With r2SCAN, we obtain for tetragonal InAlTe2 [I4/mcm, No. 140] a net spin moment of 0.00 μB per atom.
With r2SCAN+rVV10, we obtain for Cs2SnBi2 [Ibam] a net spin moment of 0.00 μB per atom.